Calculated properties

According to PBE+D3, rhombohedral Al3LuO6 in R3, no. 146 (+1.5% biaxial strain in the (11-20) plane) (remark: doubtful) has a reciprocal of the direction-averaged inverse hole effective mass of 2.350 m₀.